OH-terminated amorphous Al2O3 (7.2 OH nm⁻²), reaction [C4H10O3P]* + Mo(cht)(CO)3 → [C4H10O3P]Mo(cht)(CO)2* + CO (Mo(cht)(CO)3 = tricarbonyl(cycloheptatriene)molybdenum) at a full inhibitor layer of butylphosphonic acid (bound by BuPO3H2 + OH* → PC4H10O3* + H2O; 5.4 per nm²), less one molecule per cell,, supercell area 1.11 nm², p_gas = 10 Pa by transition-state theory on optB88-vdW//r2SCAN+rVV10 (remark: not checked against measurements; one patch of a glass that a learned potential made; the reference layer relaxed to a lower form; the separated products may be too high; the slab has a lower form; with estimated vibrations) -> Arrhenius activation energy for desorption of the gaseous product at 250 °C 0.48 eV, log10 k_des (k_des in s⁻¹) for the gaseous product at 250 °C 11.3
amorphous SiO2 with 4.1 OH per nm², reaction [C2H3O2]* + MoF6 → F* + [C2H3O2]MoF5 at a full inhibitor layer of acetic acid (bound by AcOH + OH* → C2H3O2* + H2O; 3.4 per nm²), less one molecule per cell,, 1.45 nm² cell, gas at 10 Pa by transition-state theory on HSE06-D3(BJ)//r2SCAN+rVV10 (remark: not checked against measurements; one patch of a glass that a learned potential made; the slab has a lower form; with estimated vibrations) -> Arrhenius activation energy for desorption of the gaseous product at 400 °C 0.88 eV, log10 k_des (k_des in s⁻¹) for the gaseous product at 400 °C 12.4
wurtzite CoO(0001) with 5.7 bridging OH per nm² (a model of cobalt's native oxide), reaction [C4H9S]* + MoCl5 → Cl* + [C4H9S]MoCl4 at a full inhibitor layer of butanethiol (bound by BuSH + OH* → C4H9S* + H2O; 5.7 per nm²), less one molecule per cell,, 1.40 nm² cell, gas at 10 Pa by transition-state theory on r2SCAN+rVV10 (remark: not checked against measurements; in the adsorbed product the ligand only bridges to the surface; other bonds change too; with estimated vibrations) -> Arrhenius activation energy for desorption of the gaseous product at 400 °C 1.16 eV, log10 of the attempt frequency for desorption of the volatile product in s⁻¹ at 400 °C 19.2, log10 k_des (k_des in s⁻¹) for the gaseous product at 400 °C 10.6
OH-terminated amorphous HfO2 (6.7 OH nm⁻²), reaction O-H* + Hf(NEtMe)4 → O-Hf(NEtMe)3* + HNEtMe (Hf(NEtMe)4 = tetrakis(ethylmethylamido)hafnium) at a full inhibitor layer of bis(dimethylamino)dimethylsilane (bound by SiMe2(NMe2)2 + H* → SiC4H12N* + C2H7N; 1.7 per nm²), supercell area 1.19 nm², p_gas = 10 Pa by transition-state theory on HSE06-D3(BJ)//r2SCAN+rVV10 (remark: not checked against measurements; a surface atom is drawn up, over an unknown barrier; one patch of a glass that a learned potential made; with estimated vibrations) -> Arrhenius activation energy for desorption of the gaseous product at 250 °C 0.24 eV, log10 k_des (k_des in s⁻¹) for the gaseous product at 250 °C 12.6